r2SCAN ΔSCF on r2SCAN+rVV10 geometries predicts that a surface Ga atom (bonded to 3 N, and to S of the adsorbate; 0.1 Å below the adsorbate-free surface's top heavy atom) beside intact adsorbed EtSH on clean GaN(10-10) (coverage 1.01 per nm²) (remark: its lab check passed, but had no case like this; at best metastable, as a reacted form is lower) has a ΔE$_B$(Ga 2p3/2) relative to the substrate line of 0.38 eV, an initial-state contribution to the substrate-referenced gallium 2p3/2 binding-energy shift of 0.37 eV and a core-hole screening contribution to the Ga 2p3/2 BE shift relative to the substrate signal of 0.01 eV.
PBEsol ΔSCF on r2SCAN+rVV10 geometries predicts that a Ga atom (bonded to 3 C, and to 3 W of the surface) of intact adsorbed GaMe3 on pristine W(110) (coverage 0.88 per nm²) (remark: not checked against measurements; at best metastable, as a reacted form is lower) has a work-function-corrected Ga 2p3/2 core-level shift relative to Ga bonded to 3 C in gaseous GaMe3 (adsorbate-free surface Φ added) of -2.05 eV.
HSE06 ΔSCF on r2SCAN+rVV10 geometries predicts that a surface Ga atom (bonded to 4 O, and to S of the adsorbate; 1.9 Å below the adsorbate-free surface's top heavy atom) beside the adsorbed product of the step OH* + H2S → SH* + H2O on OH-terminated β-Ga$_2$O$_3$(010) with 5.8 terminal and 5.8 bridging hydroxyls per nm² (coverage 0.73 per nm²) (remark: its lab check passed, but had no case like this; the product may have lower forms) has a ΔE$_B$(Ga 2p3/2) relative to the substrate line of 0.05 eV.
PBEsol ΔSCF on r2SCAN+rVV10 geometries predicts that a Ga atom (bonded to 2 C, and to N of the surface) of intact adsorbed GaEt3 on pristine (0001) facet of β-phase Si$_3$N$_4$ (coverage 0.67 per nm²) (remark: not checked against measurements; the surface is metastable, as it has a lower form; partly dissociated, with a bond stretched by over 18%; at best metastable, as a reacted form is lower) has a Ga 2p3/2 core-level binding-energy shift relative to Ga bonded to 3 C in gaseous GaEt3 of 0.49 eV.
HSE06 ΔSCF on r2SCAN+rVV10 geometries gives a surface Ga atom (bonded to 3 As, and to F of the adsorbate; 0.2 Å below the adsorbate-free surface's top heavy atom) beside reacted F2 (split into F (on As) and F (on Ga)) on clean GaAs(110) (coverage 0.74 per nm²) (remark: its lab check passed, but had no case like this; other products may be lower) a ΔE$_B$(Ga 2p3/2) relative to the substrate line of -0.02 eV.